Simulation summary

the aqueous equilibrium [Si(C6H6O7)(OH)3]⁻ ⇌ [Si(C6H5O7)(OH)3]²⁻ + H⁺, ligand, in any protonation state: citrate / LC-ωPBE-D3(BJ)/SMD//B3LYP-D4 with no outer waters and a literature proton hydration energy (remark: the same calculation in ωB97M-V/SMD missed its lab check; the method's mean absolute error on like measurements is 4.1 log units) / −log K_a at 25 °C: 7.8